Computed values

r²SCAN run on tungsten interstitial in amorphous GeSe, charge state +1, averaged over the lowest-energy site in each cell (remark: a learned potential made the glass) finished: Bader charge of W = 1.01 e, net spin moment = 1 μB